When the gas-phase dissociation MoCl3(OtBu)⁺ → MoCl3 + OtBu⁺ (rearranged) is calculated with ωB97M-V//ωB97X-D3(BJ) (remark: not checked against measurements), the dissociation energy D_0 is 1.36 eV. We ran LDA on polar orthorhombic (Pca21) Hf0.5Zr0.5O2 with La on 6.25% of the cation sites and compensating vacancies on 1.56% of the O sites ((111) film at -2% biaxial strain, one quasi-random Hf15Zr15La2O63 cell, uniform polarization reversal through the tetragonal structure) (remark: not checked against measurements) and found that its energy barrier to polarisation reversal, ΔEb is 53.6 meV per formula unit, its E_reversed − E_initial (dopants fixed in place) is 47.4 meV per formula unit and its Ps along c (ΔP/2) is 50.3 μC/cm². When Al at the Σ7 (21-30)[0001] symmetric tilt grain boundary in hcp Ru (Ru-site substitution, solute areal density 3.28 nm⁻²) is calculated with r²SCAN, the nearest-neighbour Al–Ru spacing (minimum) is 2.67 angstrom, the Bader-analysis charge state of the aluminum solute (negative = electrons gained) is 1.73 e and the grain boundary expansion relative to the clean boundary, measured along the boundary normal is 0.06 angstrom. When a Ga atom (bonded to 4 O at 1.80 to 1.90 Å) in amorphous In-Ga-Zn oxide (In:Ga:Zn = 2:2:1) (defect-free, quenched sample 8) is calculated with HSE06 on r2SCAN geometries (remark: such values missed their lab check; a learned potential made the glass), the ⁷¹Ga NMR quadrupolar coupling parameter C_Q is 22.5 MHz. When ZrO2 in its polar orthorhombic Pca2₁ form with Ce replacing 12.5% of the cations, the dopants placed on neighbouring sites (stress-free Zr28Ce4O64 supercell, uniform polarization switching with interchange of the polar and nonpolar layers) is calculated with HSE06 on r2SCAN+rVV10 geometries, the calculated electronic band gap (at the transition state) is 4.00 eV. When a Si atom (bonded to 1 F at 1.60 Å, 1 O at 1.65 Å and 2 Si at 2.30 to 2.32 Å; bonded to the added F; 0.7 Å into the Si from the Si/SiO2 interface at the channel's upper face) at a Si dangling bond (backed by two Si and one O) with added F (charge 0; 0.2 Å into the Si from the Si/SiO2 interface at the channel's upper face) in a stack of HfO2 on SiO2/Si(001) is calculated with HSE06 ΔSCF (remark: atoms' shifts narrowly missed their lab check; one small model of the interface; the frozen core made Si's shifts 12% too large in test molecules), the ΔEB(Si 2p) relative to the same atom in the defect-free system is 0.94 eV. When one carbon atom incorporated on the cobalt sublattice of CoSi at 4.3 Å below the Co/Si-terminated (100) face (C moves off-site on relaxation) is calculated with RPBE on rescaled rev-vdW-DF2 geometries (remark: the same calculation in rev-vdW-DF2 missed its lab check on pure metals; the clean slab may be magnetic; run without spin, though it may be magnetic), the substitutional incorporation energy of C from CH4 gas, with 2 H2 released and the displaced Co placed in ferromagnetic solid Co is 5.83 eV. When an O atom (neighbours Zn at 2.05 Å (which has 5 O), In at 2.18 Å (5 O), In at 2.21 Å (6 O), In at 2.31 Å (6 O)) in a-InGaZnO4 (low density, 4.75 g/cc) (quench 1, defect-free, rearranged to lower energy, 1 eV broadening, energies calibrated to expt. ZnO peak) is calculated with r2SCAN with a full core hole (remark: such values missed their lab check; a learned potential made the glass), the O K-edge absorption onset at a cross section of 0.25 Mb is 531.39 eV, the E_centroid (O K-edge XAS, 528–548 eV) is 538.13 eV, the photon energy of the 1st of 2 absorption maxima at the oxygen K edge is 533.3 eV and the position of the 2nd of 2 oxygen K-edge absorption peaks is 539.0 eV. We ran PBE0-D3(BJ)/SMD//B3LYP-D4 on the aqueous cleavage of the Si-Si bond of SiH2-SiH2 in the ring SiH2(SiH2)3 (a cluster model of amorphous silicon) by F⁻ (associative attack at 1 molar etchant, with 3 more water molecules included explicitly) (remark: this method missed its lab check) and found that its largest free energy barrier at 25 °C measured from the reactants or any preceding minimum is 54.5 kJ mol⁻¹ and its log10 of the per-bond transition state theory rate in s⁻¹ at 25 °C in 1 M etchant is 3.2. When gaseous IrMe(CO)⁻ (doublet, anion of: carbonyl(methyl)iridium) is calculated with ωB97X-D3(BJ), the zero-point energy correction is 1.143 eV and the largest harmonic wavenumber is 3031 cm-1. When CCN* -> C2* + N* on RhSi(011) with the MnP structure, Si-terminated, in the b < a < c setting is calculated with rev-vdW-DF2 (remark: not checked against measurements), the energy of reaction with all species adsorbed separately is 1.33 eV. We ran ωB97M-V/SMD//B3LYP-D4 with no outer waters on the formation of [Fe(NCS)(H2O)5]²⁺ from [Fe(H2O)6]³⁺ and NCS⁻ in aqueous solution with release of H2O (ligand, in any protonation state: thiocyanate) (remark: this method missed its lab check; the method's mean absolute error on like measurements is 8.1 log units) and found that its log10 of the complex formation constant at 25 °C is 10.8 and its standard reaction Gibbs energy at 25 °C is -61.8 kJ mol⁻¹. When the gas-phase reaction Ge(tBu)4 → Ge(tBu)3 + tBu is calculated with a collision-limit estimate on PBE0-D3(BJ) (remark: not checked against measurements), the log₁₀ of the upper-bound high-pressure-limit rate coefficient in s⁻¹ at 200 °C is -3.8, the log₁₀ of the upper-bound high-pressure-limit rate coefficient in s⁻¹ at 300 °C is 0.7 and the log₁₀ of the upper-bound high-pressure-limit rate coefficient in s⁻¹ at 400 °C is 3.8. When the reaction PH2(tBu) → PH2* + tBu* (opening one of the surface's Si-O bonds; PH2(tBu) = (tert-butyl)phosphine) on dried a-SiO2 substrate with strained Si exposed at the surface and free OH at 1.4 groups/nm² (slab cell with a surface area of 1.45 nm²) is calculated with r2SCAN+rVV10 (remark: not checked against measurements; one patch of a glass that a learned potential made; the slab has a lower form), the energy of the adsorbed products relative to the separated reactants, with surface annealing is -0.79 eV. When As substituting for Si at the coincidence interface of C54 TiSi2(001) with Si-terminated 3C-SiC(111) (substituting for Si 3.2 Å from the interface plane, one solute atom per 0.59 nm², matched at 3:7 surface cells, rotated by 10.7°, SiC strained by 1.6% and 1%, with a the shortest axis and c the longest) is calculated with r²SCAN (remark: not checked against measurements; an idealized interface, with no sites tried inside the SiC), the bulk-to-segregation-site energy difference for the solute, substitutional in bulk TiSi2 as reference (negative = exothermic segregation) is 0.06 eV. When the reaction C3H8(g) → CH(CH3)2* + H* (dissociative adsorption; CH(CH3)2 goes to the Ga rest atom and H to the Ga adatom) at an adatom and the nearest rest atom (bare Ga and bare Ga) on clean Ga-adatom GaN(0001)-(2×2) surface (lateral cell area of 1.05 nm²) is calculated with r2SCAN+rVV10 (remark: this method missed its lab check on barriers), the activation barrier from the adsorbed state is 1.45 eV, the saddle-point energy relative to the separated reactants is 1.10 eV, the barrier for the reverse reaction is 1.49 eV and the max(Ej − Ei) over all states i and later states j of the reaction path is 1.45 eV. We ran r2SCAN+rVV10 on polar o-ZrO2 co-doped on the cation sublattice with In (6.25%) and Nb (6.25%) (cell and ions relaxed to zero stress, single Zr28In2Nb2O64 SQS cell, single-domain state, 1 along the long axis, 3 along P measured from the fluorite phase) and found that its clamped-ion contribution to the piezoelectric constant e33 is 0.65 C/m², its internal-strain part of the piezoelectric stress constant e33 is -2.37 C/m² and its unrelaxed-ion elastic constant C33 is 420 GPa. We ran r²SCAN on interstitial O in amorphous In-Zn oxide (In:Zn = 1:3) (at a site where it rests at charge 0 as a peroxide ion, with O bonded to Zn at 2.07 Å, In at 2.28 Å, In at 2.41 Å, and O bonded to Zn at 2.05 Å, Zn at 2.10 Å, In at 2.22 Å) (remark: a learned potential made the glass; not checked against measurements, and a related check on crystals missed; the RPA puts such levels lower in energy; one site in one model; includes a lasting rearrangement of the glass) and found that its (0/2-) transition level below the conduction band is 0.49 eV. When (cyclopentadienyl)tris(dimethylamido)hafnium adsorbed on a full inhibitor layer of methanesulfonic acid (bound by MeSO3H + OH* → CH3SO3* + H2O; 4.2 per nm²) on amorphous HfO2 with 6.7 OH per nm² (1.19 nm² cell, gas at 10 Pa) is calculated with transition-state theory on r2SCAN+rVV10 (remark: not checked against measurements; one patch of a glass that a learned potential made; with estimated vibrations), the log10(equilibrium coverage) of the molecularly adsorbed species at 250 °C, as a fraction of sites and with reactions neglected is -8.7. We ran LAK on orthorhombic NbPt3 (Pmmn, No. 59) (relaxed using the r2SCAN functional, a the shortest axis and b the longest) and found that its ballistic conductance per unit area across the (001) plane is 0.308 ×10¹⁵ S/m², its ballistic conductance per unit area across the (100) plane is 0.546 ×10¹⁵ S/m², its ballistic conductance per unit area across the (010) plane is 0.574 ×10¹⁵ S/m², its ballistic conductance per unit area across the (110) plane is 0.551 ×10¹⁵ S/m², its ballistic conductance per unit area across the (101) plane is 0.471 ×10¹⁵ S/m² and its ballistic conductance per unit area across the (011) plane is 0.462 ×10¹⁵ S/m². When the removal of one surface atom as NiF2(g) on F/NiSi(010) (coverage 14.2 atoms nm⁻², clean starting surface, Pnma cell with b shortest) (A = 1.13 nm² per surface cell) is calculated with RPBE//r2SCAN+rVV10 (remark: not checked against measurements; a rebuilt layer, which a real surface needn't reach; an upper bound; the starting surface has a lower form), the lowest-energy removal cost among the sites examined, any ligands taken off the surface is 4.33 eV. We ran HSE06 on r2SCAN geometries on an In atom (with a share of the trapped electrons; neighbours O at 2.04, 2.18, 2.19 and 2.50 Å; nearest metal Ga at 2.94 Å; 4.62 Å from the defect) at an O vacancy holding one H (charge -1; as H on metal; the missing O was bonded to 2 In and 2 Ga; nearest metals In at 2.0 Å, In at 2.3 Å, Ga at 2.3 Å, Ga at 2.3 Å and In at 2.9 Å) in amorphous InGaZnO_x (In/Ga/Zn molar ratio 3/2/1) (remark: such values missed their lab check, which had only other elements; a learned potential made the glass; it may ionize in a larger cell; metals trap two of the electrons, and in HSE06 such forms are almost never as stable as charge +1) and found that its indium-115 quadrupolar coupling C_Q is 279 MHz and its quadrupolar asymmetry parameter ηQ is 0.40. We ran r2SCAN+rVV10 on AlN:Gd (16.7 cat%), layered hexagonal structure with the layers fixed flat (lattice-matched in plane to wurtzite (0001), biaxially strained by 0%, one SQS supercell (Al40Gd8N48)) and found that its cell volume per cation is 21.50 Å3, its c/a ratio is 1.477 and its mean in-plane stress (tensile positive) is -23.4 GPa. We ran transition-state theory on rev-vdW-DF2//r2SCAN+rVV10 on MoCl5 adsorbed on a full inhibitor layer of methanethiol (bound by MeSH → CH3S* + ½ H2; 7.8 per nm²) on bare Mo(110) slab (surface cell area 1.54 nm², p = 10 Pa) (remark: not checked against measurements; each molecule is taken to wait as the bound ion; the adsorbed precursor is ionized, so this holds only at about one per cell; with estimated vibrations) and found that its log10(equilibrium coverage) of the molecularly adsorbed species at 400 °C, as a fraction of sites and with reactions neglected is 0.0. We ran rev-vdW-DF2 on SiMe2(NMe2)2 adsorbed on bare θ-TaN(0001), ending in Ta (coverage 1.12 per nm², intact) (remark: the same calculation in r2SCAN+rVV10 missed its lab check; the surface is metastable, as it has a lower form; at best metastable, as a reacted form is lower in r2SCAN+rVV10) and found that its ΔE_ads (negative means binding) is -1.64 eV. When CH2C adsorbed on Si-terminated CoSi2(111) is calculated with rev-vdW-DF2, the shortest adsorbate-to-substrate C–Si bond distance is 1.85 angstrom, the shortest adsorbate-to-substrate C–Co bond distance is 1.95 angstrom, the intramolecular C–C bond length of the adsorbed species is 1.33 angstrom and the r_max(C–H), adsorbate-internal bonds is 1.10 angstrom. When Cl trapped at a vacancy in Ta (Im-3m) (Cl next to 5 Ta, including the vacancy's formation, Cl taken from Cl2 gas) is calculated with RPBE on rescaled r2SCAN geometries (remark: not checked against measurements), the energy of solution ΔE_sol (ZPE not included) is 1.90 eV and the impurity solution energy after r2SCAN zero-point correction is 1.92 eV. When an O atom (bonded to H and C, and to Ti of the surface) of intact adsorbed MeOH on bare TiN(100) (coverage 0.86 per nm²) is calculated with RPBE ΔSCF on r2SCAN+rVV10 geometries (remark: not checked against measurements), the core-level O 1s binding-energy shift (relative to O bonded to H and C in gaseous MeOH, after adding the adsorbate-free surface's work function) is -2.16 eV. When anatase TiO2 with 1 Pb for Ti and 1 O vacancy in 12 formula units (lowest arrangement found, stress-free, space group P1, the ideal anatase cell's axes a ≤ b) is calculated with r2SCAN+rVV10 (remark: this method missed its lab check; the anatase cell is partly reconstructed), the soft-mode frequency along the a axis is 259 cm-1, the soft-mode frequency (E ∥ b) is 264 cm-1, the soft-mode frequency (E ∥ c) is 346 cm-1, the soft-mode fraction of the ionic dielectric constant along a is 0.11, the soft-mode fraction of the ionic dielectric constant along b is 0.32 and the soft-mode fraction of the ionic dielectric constant along c is 0.10. When interstitial F in an Mo(110)-electroded amorphous SiO2 stack with an areal O excess of 1.8 nm⁻² (1.7 Å from the outermost atomic plane of the electrode at interface 1, 8.9×10¹³ cm⁻²) is calculated with HSE (remark: one site in one model), the Bader electron transfer from the defect to the electrode is -0.69 and the Bader charge of the F atom is -0.74 e. When the gas-phase ion-pair formation e⁻ + CoCp(PH3) → Co(PH3)⁺ + Cp⁻ + e⁻ is calculated with PBE0-D3(BJ)//ωB97X-D3(BJ) (remark: not checked against measurements), the thermodynamic threshold (T = 0 K) is 7.92 eV. When a stack of amorphous SiO2 on β-Ga2O3(-201) (interface-2) is calculated with TASK (remark: one small model of the interface; the same calculation in HSE06 missed its lab check), the valence band offset (VBM of β-Ga2O3 less that of amorphous SiO2) is 0.42 eV and the conduction band offset (CBM of amorphous SiO2 less that of β-Ga2O3) is 3.86 eV.